crystal	space group	system	method	remark	surface energy [J m⁻²]
Au₄HfMn (101)	P4/mmm, tetragonal	9.6 Å film	r²SCAN	doubtful: it includes the strain energy of another functional's geometry	1.65
GaIn₂Sb₃ (010)	Imm2, orthorhombic	13.5 Å film	PET-OMat-S (machine-learned potential)	-	0.36
HfPt₂ (101)	I4/mmm, tetragonal	12.7 Å film	mBEEF	doubtful: it includes the strain energy of another functional's geometry	1.91
Sc4C2F	R-3m	(11-20) surface, 4.9 Å film	r²SCAN	-	1.83